{"formula": "4H-SiC", "sg": "P63mc", "case": "substitutional fluorine on the carbon site next to substitutional scandium on the silicon site, 4H polytype, charge +1, spin 1/2, on the hexagonal site of C and the quasi-cubic site of Si, about Cs symmetry, nucleus: Sc with 4 C at 2.08 to 2.94 Å and 1 F at 2.12 Å, part of the defect, 3.0 Å from the atom with the most spin", "xc": "PBEsol on HSE06 geometries", "net spin on the atom (in its Voronoi cell) [electrons]": 0.101}
{"formula": "m-HfO2", "case": "substitutional carbon on the oxygen site next to substitutional lanthanum on the hafnium site, charge +2, spin 1/2, on the O site with 3 Hf at a mean 2.08 Å, about C1 symmetry, nucleus: Hf with 7 O at 2.02 to 2.27 Å, 3.21 Å from the atom with the most spin", "xc": "HSE06", "net spin on the atom (in its Voronoi cell) [electrons]": 0.014, "net s spin on the atom (in its PAW sphere) [electrons]": 0.001, "net p spin on the atom (in its PAW sphere) [electrons]": 0.001, "net d spin on the atom (in its PAW sphere) [electrons]": 0.011}